Computed values

Mo2Zn [P-3m1, No. 164] / HSE06 / formation energy per atom 0.08 eV/atom